formula	method	remark	result
glassy Nb0.54Ti0.46O2.27	r2SCAN with HSE06's shift	a learned potential made the glass	calculated Tauc gap 4.142 eV; refractive index at 633 nm 2.290
glassy Te0.54Ge0.23Sb0.23	r2SCAN with HSE06's shift	a learned potential made the glass; this method failed a lab check: Tauc gap, between like materials	calculated Tauc gap 0.550 eV